Ag on Zn's site next to Si on Zn's site in wurtzite ZnO (P63mc) (charge +2, spin 1/2, about C1 symmetry, nucleus: Zn with 4 O at 1.94 to 2.13 Å, 3.39 Å from the atom with the most spin) was studied in HSE06 hybrid DFT, where its ⁶⁷Zn quadrupolar coupling constant CQ equals 21.6 MHz, its EFG asymmetry parameter η equals 0.07, its spin density integrated over the atom's Voronoi cell equals 0.004 electrons, its s-orbital spin population in the atom's PAW sphere equals -0.002 electrons and its d-projected spin magnetization within the atom's PAW sphere equals 0.007 electrons.